DFT results

CaSiN2 in P4/nmm
functional: MGGAC
onset of strong absorption (10 per μm): 4.022 eV
reflectance at 589 nm: 14.26 %
refractive index at 589 nm: 2.213
extinction coefficient at 589 nm: 0.025
refractive index at 193 nm: 2.494
extinction coefficient at 193 nm: 0.706